According to r²SCAN, Ti2VNi (space group P4/mmm) has an optical absorption per unit volume of a small spherical particle in water between 400 and 700 nm of 13 μm²/μm³ and an optical absorption per unit volume of a small spherical particle in water between 700 and 1350 nm of 4.5 μm²/μm³.

According to r²SCAN, trigonal Bi$_2$AuRh (space group P$\bar{3}$m1, No. 164) has an optical absorption per unit volume of a small spherical particle in water between 400 and 700 nm of 14 μm²/μm³ and an optical absorption per unit volume of a small spherical particle in water between 700 and 1350 nm of 4.3 μm²/μm³.

At the r²SCAN level, orthorhombic Rh$_2$NiTe$_2$ (space group Ibam, No. 72) shows an optical absorption per unit volume of a small spherical particle in water between 400 and 700 nm of 15 μm²/μm³ and an optical absorption per unit volume of a small spherical particle in water between 700 and 1350 nm of 4.1 μm²/μm³.

At the r²SCAN level, tetragonal Pd$_2$IrHf (space group P4/mmm, No. 123) shows an optical absorption per unit volume of a small spherical particle in water between 400 and 700 nm of 6.6 μm²/μm³ and an optical absorption per unit volume of a small spherical particle in water between 700 and 1350 nm of 4.8 μm²/μm³.

According to r²SCAN, orthorhombic Mn$_3$CP (space group Cmcm, No. 63) has an optical absorption per unit volume of a small spherical particle in water between 400 and 700 nm of 14 μm²/μm³ and an optical absorption per unit volume of a small spherical particle in water between 700 and 1350 nm of 4.0 μm²/μm³.

At the r²SCAN level, tetragonal Pr$_3$Si$_2$ (space group P4/mbm, No. 127) shows an optical absorption per unit volume of a small spherical particle in water between 400 and 700 nm of 17 μm²/μm³ and an optical absorption per unit volume of a small spherical particle in water between 700 and 1350 nm of 6.3 μm²/μm³.

At the r²SCAN level, CuIn3Sn (space group C2/m) shows an optical absorption per unit volume of a small spherical particle in water between 400 and 700 nm of 6.8 μm²/μm³ and an optical absorption per unit volume of a small spherical particle in water between 700 and 1350 nm of 1.6 μm²/μm³.

At the r²SCAN level, cubic SnAlNi (space group F$\bar{4}$3m, No. 216) shows an optical absorption per unit volume of a small spherical particle in water between 400 and 700 nm of 11 μm²/μm³ and an optical absorption per unit volume of a small spherical particle in water between 700 and 1350 nm of 12 μm²/μm³.

According to r²SCAN, rhombohedral GaRh$_4$Mn$_2$Ge (space group R$\bar{3}$m, No. 166) has an optical absorption per unit volume of a small spherical particle in water between 400 and 700 nm of 14 μm²/μm³ and an optical absorption per unit volume of a small spherical particle in water between 700 and 1350 nm of 5.2 μm²/μm³.

At the r²SCAN level, orthorhombic Pt$_4$B (space group Ccce, No. 68) shows an optical absorption per unit volume of a small spherical particle in water between 400 and 700 nm of 21 μm²/μm³ and an optical absorption per unit volume of a small spherical particle in water between 700 and 1350 nm of 4.5 μm²/μm³.

At the r²SCAN level, cubic Al$_{16}$Pd$_7$Hf$_6$ (space group Fm$\bar{3}$m, No. 225) shows an optical absorption per unit volume of a small spherical particle in water between 400 and 700 nm of 12 μm²/μm³ and an optical absorption per unit volume of a small spherical particle in water between 700 and 1350 nm of 4.9 μm²/μm³.

According to r²SCAN, LaAg2 (space group P6/mmm) has an optical absorption per unit volume of a small spherical particle in water between 400 and 700 nm of 36 μm²/μm³ and an optical absorption per unit volume of a small spherical particle in water between 700 and 1350 nm of 3.5 μm²/μm³.

At the r²SCAN level, Sr3RhIn3Sn2 (space group P-62m) shows an optical absorption per unit volume of a small spherical particle in water between 400 and 700 nm of 17 μm²/μm³ and an optical absorption per unit volume of a small spherical particle in water between 700 and 1350 nm of 5.1 μm²/μm³.

At the r²SCAN level, tetragonal HgCeLaO$_2$ (space group I4mm, No. 107) shows an optical absorption per unit volume of a small spherical particle in water between 400 and 700 nm of 29 μm²/μm³ and an optical absorption per unit volume of a small spherical particle in water between 700 and 1350 nm of 16 μm²/μm³.

According to r²SCAN, MoRh6Pt2 (space group C2/m) has an optical absorption per unit volume of a small spherical particle in water between 400 and 700 nm of 6.9 μm²/μm³ and an optical absorption per unit volume of a small spherical particle in water between 700 and 1350 nm of 1.7 μm²/μm³.

According to r²SCAN, cubic Zn$_6$AuRhBa$_2$ (space group Fm$\bar{3}$m, No. 225) has an optical absorption per unit volume of a small spherical particle in water between 400 and 700 nm of 12 μm²/μm³ and an optical absorption per unit volume of a small spherical particle in water between 700 and 1350 nm of 7.6 μm²/μm³.